We ran r2SCAN meta-GGA on I substituting for Te in MgPd5Te (space group P4/mmm) (1 in 4) and found that its density of states N(E) averaged over approximately E$_F$ ± 0.4 eV is 0.324 states/eV per atom.
We ran r2SCAN meta-GGA on Se substituting for Cl (14-fold site) in YH6Cu3O6Cl3 (space group P-3m1) (1 in 6) (remark: not the ground state) and found that its calculated widest gap in the density of states around E$_F$ is 1.978 eV and its calculated energy separation between the highest filled and lowest empty states is 0.000 eV.